According to RPBE at r²SCAN's lattice, the (V_O–N_O) defect complex in sapphire (Al2O3) (charge +1, C1 symmetry) has an average distance between the defect N atom and 3 neighboring Al atoms of 1.857 Å.